First-principles data

compound, symmetry, case, functional, remark, result
β-Si3N4(0001) with 6.0 NH2 and 6.0 NH per nm², -, "reaction N-SiH2(NEt2)* + NH3 → N-SiH2(NH2)* + HNEt2 (co-reactant's ligand exchange; following N-H* + SiH2(NEt2)2 → N-SiH2(NEt2)* + HNEt2; the grafted Si is bonded to one NH of the surface), 1.50 nm² cell", transition-state theory on ωB97M-V//r2SCAN+rVV10 with a CCSD(T) cluster correction, r2SCAN+rVV10 missed its lab check on barriers, log10 k_ads→TS (k in s⁻¹) at 300 °C -1.5; log10 k_ads→TS (k in s⁻¹) at 400 °C 0.5
"initially bare rutile TiO2(110), after adsorbing 2.6 HBr per nm²", -, 1.15 nm² cell, r2SCAN+rVV10, from a provisional projection; sensitive to the slab's thickness, "ICOHP(Br-Ti), mean for added Br bonded to 1 Ti -3.75 eV; ICOBI_avg (Br–Ti) for added Br with 1 Br–Ti bonds 0.86"
gas-phase reaction InH3(CO) → InH3 + CO, -, -, PBE0-D3(BJ), -, d(In-C) to the leaving ligand in the reactant 2.569 Å; summed Wiberg-Mayer bond order to the departing ligand 0.40; relaxed stretching force constant of the bond being broken 22 N/m; sum of Bader atomic charges over the leaving ligand in the reactant 0.03 e; unrelaxed electronic dissociation energy 32 kJ mol⁻¹
Ta, "Im-3m, #229", pure shear stress on the (112) plane in the [-1-11] direction, DFT-r2SCAN, -, E_strain at shear strain γ = 1.4% 0.6 meV/atom; E_strain at shear strain γ = 3.5% 3.8 meV/atom; E_strain at shear strain γ = 7% 15.5 meV/atom; E_strain at shear strain γ = 10.5% 33.7 meV/atom; E_strain at shear strain γ = 14% 55.8 meV/atom
gaseous GeN, -, name: germanium mononitride, ωB97M-V without VV10//ωB97X-D3(BJ), not checked against measurements, mean electronic polarisability at zero frequency 9.30 Å^3
gaseous V(OMe)3, -, name: trimethoxovanadium, ωB97X-D3(BJ), -, "Hirshfeld atomic charge of V 0.55 e; min. Hirshfeld charge, single OCH3 ligand -0.21 e; most positive Hirshfeld (stockholder) charge on a coordinated methoxy group -0.17 e; Hirshfeld spin density on V 1.92; minimum Hirshfeld spin population on a single methoxide ligand 0.01; highest Hirshfeld spin population among the individual methoxo ligands 0.05"
glassy InGaZnO4, -, "O atom (bonded to 4 In; 2.92 Å from the defect) at an O vacancy holding two H (charge 0; as two H on metals; the missing O was bonded to 3 In and 1 Zn; nearest metals In at 2.1 Å, In at 2.3 Å, Zn at 2.3 Å, In at 2.4 Å and Zn at 2.9 Å)", DFT-r2SCAN, not checked against measurements; a learned potential made the glass; includes a lasting rearrangement of the glass; with the core hole its sign may differ, initial-state O 1s core-level shift (CLS) from the mean O binding energy in the defect-free film -0.17 eV; defect-induced initial-state shift in the O 1s binding energy of the same atom 0.19 eV
RhH(PF3)3 adsorbed on P-precovered Rh(111) with 5.1 P atoms per nm², -, 1.57 nm² of surface per periodic cell, optB88-vdW//rev-vdW-DF2, the same calculation in rev-vdW-DF2 missed its lab check on clean surfaces, "formation energy relative to Rh(s), HF(g), PH3(g) and H2(g) -7.30 eV; shift in adsorption energy vs. the clean surface (positive if weaker) 1.11 eV"
"hydroxylated α-Al2O3(0001), with 15.3 bridging OH per nm²", -, "band of the O-H stretch of OH bonded to two Al (the lower in wavenumber of 2 such; 4 modes per cell) at the reacting site before the step O-H* + HfI4 → O-HfI3* + HI, 1.4 nm² cell", r2SCAN+rVV10, such values missed their lab check in r2SCAN+rVV10, intensity-weighted average harmonic wavenumber 3806 cm^-1; Morse estimate of the anharmonic vibrational wave number 3619 cm^-1; harmonic wavenumber after deuteration (H → D) 2769 cm^-1
*SiBr3I → *SiBr2I + *Br on NbSi2(10-12) (Si-terminated), -, -, harmonic transition-state theory on RPBE//rev-vdW-DF2, "only an estimate, as no saddle converged", log10 of the reverse reaction rate per site in s⁻¹ at unit coverages and 300 °C -2.1; log10 of the probability of reaction per surface impingement from the gas at 300 °C -12.1
Pt1 Si1, "Pnma, #62", "free-standing 1.03 nm diameter [010] nanowire, 20 atoms per unit cell, composition Pt10Si10", DFT-r2SCAN, not checked against measurements, excess energy with respect to bulk at 0 K 0.639 eV atom⁻¹; excess energy per unit nominal surface area at 0 K 1.75 J m-2
aqueous cleavage of the Si-N bond of Si(OSi(OH)3)(OH)2-NHSiH3 (a cluster model of nitride with silica on it) by water, -, "in neat water with 3 additional explicit waters, associative route", PBE0-D3(BJ)/SMD//B3LYP-D4, this method missed its lab check, "ΔG of the reactant complex vs. separated reactants (25 °C) -3.5 kJ mol⁻¹; free energy of the Si–O bond-forming transition state TS1 relative to the isolated reactants at 25 °C 72.0 kJ mol⁻¹; Gibbs free energy of the first intermediate (adduct) relative to the separated reactants at 25 °C 64.3 kJ mol⁻¹; relative Gibbs energy of the adduct INT2 (25 °C, separated reactants as zero) 18.0 kJ mol⁻¹; relative Gibbs energy of TS3 (Si-N scission, 25 °C, separated reactants = 0) 22.8 kJ mol⁻¹; Gibbs free energy change from the separated reactants to the product complex at 25 °C -30.3 kJ mol⁻¹"